First-principles data

crystal  space group  theory  result
Al$_{2}$CrV$_{3}$  Cmmm, #65  r2SCAN  C11 185 GPa; C12 77.0 GPa; C13 81.8 GPa; C22 149 GPa; C23 69.1 GPa; C33 179 GPa
TiCeO$_{4}$  P2/c, #13  r2SCAN shifted to the HSE06 gap  n$_{∞}$ 2.39; ε$_{∞}$ 5.69; refractive index at 589 nm 2.52; Δn(λ → ∞) 0.135; birefringence Δn at 589 nm 0.151; Abbe's number 13
Cu$_{4}$BaP$_{10}$  R3m, #160  r2SCAN  in-plane (ab) electron effective mass 0.23 mₑ; electron m* (∥ c) 0.21 mₑ
Pu$_{2}$Tl$_{3}$SbSe$_{6}$  C2/m, #12  r2SCAN+rVV10  splitting between the top valence band and the next same-spin band 0.02 eV
LiPaO3  Pnma  r2SCAN  CBM effective mass 9.60 mₑ
Nb$_{4}$CuSe$_{8}$  C2/m, #12  r2SCAN+rVV10  Cu 3d partial density of states at the Fermi level per eV per Cu atom 0.37; Nb 4d partial density of states at the Fermi level per eV per Nb atom 0.96; Se 4p partial density of states at the Fermi level per eV per Se atom 0.19
Pt$_{4}$SeS$_{3}$  P-4m2, #115  r2SCAN  average Bader volume per Pt atom 21.1 Å³; average Bader volume per Se atom 19.4 Å³; average Bader volume per S atom 17.0 Å³
InTlLi$_{2}$Te$_{4}$  I-4, #82  HSE06  calculated E$_{gap}$ 1.66 eV
AmNaO$_{2}$  I4$_{1}$/amd, #141  r2SCAN  product of resistivity and electron mean free path along the least favourable axis 88.1 ×10⁻¹⁶ Ω m²; current spin polarisation P 100 %
AuMgSr$_{2}$  Amm2, #38  r2SCAN  nearest-neighbour Mg–Au distance 2.73 Å; nearest-neighbour Sr–Mg distance 3.40 Å; nearest-neighbour Sr–Au distance 3.46 Å
V$_{3}$P$_{4}$O$_{16}$  P2$_{1}$/c, #14  r2SCAN+U  CBM effective mass 3.90 mₑ
Pd$_{3}$Sr$_{2}$P$_{3}$  Immm, #71  r2SCAN  average Bader volume per Sr atom 17.3 Å³; average Bader volume per Pd atom 19.7 Å³; average Bader volume per P atom 19.8 Å³
Ga$_{3}$ZnY$_{3}$  C2/m, #12  r2SCAN  C46 3.1 GPa
Au$_{2}$Pt$_{7}$Sr$_{3}$  R-3m, #166  r2SCAN  formation energy -0.77 eV per atom
Ca2LaIr  Cmcm  r2SCAN+rVV10  shear modulus 17.7 GPa; E 44.6 GPa; Poisson coefficient 0.26; volumetric mass density 5.50 g/cm³; bulk modulus 29.5 GPa; universal elastic anisotropy (A$_{U}$) 0.44
Hg$_{2}$Fr$_{3}$Cl$_{7}$  I4/mmm, #139  r2SCAN+rVV10  atomic volume 32.7 Å^3/atom
Ta$_{7}$Li$_{3}$O$_{19}$  P6$_{3}$/m, #176  r2SCAN  cohesive energy per atom with spin-orbit coupling (SOC) 6.79 eV per atom
Sn$_{3}$LaBa$_{4}$O$_{12}$  Im-3m, #229  r2SCAN  barium 5p occupation number per atom 5.9; band center ε_5p − E$_{F}$ of occupied Ba states -10.76 eV; lanthanum 5d occupation number per atom 1.4; band center ε_5d − E$_{F}$ of occupied La states -2.47 eV; lanthanum 4f occupation number per atom 0.3; band center ε_4f − E$_{F}$ of occupied La states -1.39 eV
BaSr2  R-3m  r2SCAN  absorptive part of the interband relative permittivity at 3 eV 2.7; absorptive part of the interband relative permittivity at 5 eV 1.3
C13H12O6  P21  HSE06  calculated E$_{gap}$ 5.04 eV
AlCo$_{2}$Nb$_{2}$Sb  I-42d, #122  r2SCAN  calculated E$_{gap}$ 0.84 eV
Ir$_{2}$HgS$_{4}$  Fd-3m, #227  r2SCAN  m*$_{DOS}$ (electrons) 1.5 mₑ; conduction-band effective DOS at 300 K 4.4e+19 per cm³; gap to the next-higher conduction band 0.04 eV; m$_{h}$ 1.6 mₑ; hole DOS effective mass 7.5 mₑ; effective valence band density of states (300 K) 5.1e+20 per cm³
ZrLaGe  I4/mmm, #139  r2SCAN  bare Drude plasma energy 2.98 eV; unscreened plasma energy (minimum over polarisation directions) 1.76 eV; energy of the lowest plasmon mode 14.20 eV; solar absorptance of an opaque sample 51 %; fraction of daylight transmitted by a 10-nm-thick film 31 %; spectral width of the indefinite-permittivity range 0.00 eV
LaSc2Rh  P4/mmm  r2SCAN  lanthanum 5d occupation number per atom 2.7; band center ε_5d − E$_{F}$ of occupied La states -1.01 eV; lanthanum 4f occupation number per atom 0.1; band center ε_4f − E$_{F}$ of occupied La states -0.55 eV; scandium 3d occupation number per atom 1.7; band center ε_3d − E$_{F}$ of occupied Sc states -1.86 eV